[LC-ωPBE] undercoordinated Si atom with three O neighbours near the interface of 4H-SiC/SiO₂ on the polar faces of the 4H-SiC, 4.6 Å into the amorphous SiO2 from interface 1, the Si face, (0001), of 4H-SiC against SiO2, total charge 0, reaction: Si• + H2O → Si-OH + H (remark: one path at one site in one model; not checked against measurements): initial-state energy on the reaction path, measured from the bare neutral dangling bond and isolated H₂O = -0.02 eV, FS energy referenced to the separated reactants, neutral dangling bond and gas-phase H₂O = -0.57 eV
[HISS] a Si dangling bond (backed by two Ge and one Si) near the interface of HfO2/SiO2 on Si0.75Ge0.25(001) strained to Si, 0.6 Å into the Si0.75Ge0.25 from interface 4, the lower (001) face of Si0.75Ge0.25 against SiO2, total charge 0, reaction: Si• + H2O → Si-OH + H (remark: one path at one site in one model; the released atom ends up bonded, not free; may include a change elsewhere in the stack; not checked against measurements): initial-state energy on the reaction path, measured from the bare neutral dangling bond and isolated H₂O = 0.15 eV, energy of the transition state with respect to the neutral dangling bond plus free H₂O = 1.48 eV, FS energy referenced to the separated reactants, neutral dangling bond and gas-phase H₂O = -0.01 eV
[r2SCAN+rVV10] dangling bond on a silicon atom with two Si and one O nearest neighbors, in the vicinity of the Al₂O₃/Si(001) interface, 0.6 Å into the Si from interface 1, the upper (001) face of Si against Al2O3, total charge 0, reaction: Si• + H2O → Si-OH + H (remark: one path at one site in one model; the released atom ends up bonded, not free; an end point may not be fully relaxed; the path dips below its start; not checked against measurements): initial-state energy on the reaction path, measured from the bare neutral dangling bond and isolated H₂O = -0.40 eV
[LC-ωPBE] Ge dangling-bond centre with two Ge and one Si neighbours near the interface of SiO₂ and relaxed Si₀.₂₅Ge₀.₇₅(001), 0.5 Å into the Si0.25Ge0.75 from interface 2, total charge 0, reaction: Ge• + H2O → Ge-OH + H (remark: one path at one site in one model; the released atom ends up bonded, not free; not checked against measurements): initial-state energy on the reaction path, measured from the bare neutral dangling bond and isolated H₂O = 0.02 eV, energy of the transition state with respect to the neutral dangling bond plus free H₂O = 1.70 eV, FS energy referenced to the separated reactants, neutral dangling bond and gas-phase H₂O = 0.63 eV
[r2SCAN meta-GGA] near-interface Si dangling bond with two Si and one Ge back-bonds at SiO₂ on Si-strained Si₀.₅Ge₀.₅(001), 0.8 Å into the Si0.5Ge0.5 from interface 2, total charge 0, reaction: Si• + H2O → Si-OH + H (remark: one path at one site in one model; the released atom ends up bonded, not free; not checked against measurements): initial-state energy on the reaction path, measured from the bare neutral dangling bond and isolated H₂O = 0.08 eV, energy of the transition state with respect to the neutral dangling bond plus free H₂O = 1.12 eV, FS energy referenced to the separated reactants, neutral dangling bond and gas-phase H₂O = -0.53 eV
[LC-ωPBE] As DB [one Al, one Ga, one In back-bonded] near the Al₂O₃/As-terminated In₀.₅Ga₀.₅As(001) interface, 1.1 Å into the In0.5Ga0.5As from interface 1, the upper As-terminated (001) face of In0.5Ga0.5As against Al2O3, total charge 0, reaction: among the atoms of As• + H2O, a step that breaks O-H and forms As-H (remark: one path at one site in one model; may include a change elsewhere in the stack; not checked against measurements): initial-state energy on the reaction path, measured from the bare neutral dangling bond and isolated H₂O = -0.55 eV
[RPBE] Si DB (SiO2≡Si•) near the SiO₂/strained Si₀.₇₅Ge₀.₂₅(110) interface (Si₀.₇₅Ge₀.₂₅ lattice-matched to Si), 1.4 Å into the amorphous SiO2 from interface 1, total charge 0, reaction: Si• + H2O → Si-OH + H (remark: one path at one site in one model; the released atom ends up bonded, not free; an end point may not be fully relaxed; the path dips below its start; not checked against measurements): initial-state energy on the reaction path, measured from the bare neutral dangling bond and isolated H₂O = 0.35 eV
[HISS] near-interface Ge dangling bond backed by three Ge, GeO₂ on Ge(001), 1.5 Å into the Ge from interface 2, total charge 0, reaction: Ge• + H2O → Ge-OH + H (remark: one path at one site in one model; the released atom ends up bonded, not free; an end point may not be fully relaxed; not checked against measurements): initial-state energy on the reaction path, measured from the bare neutral dangling bond and isolated H₂O = 0.13 eV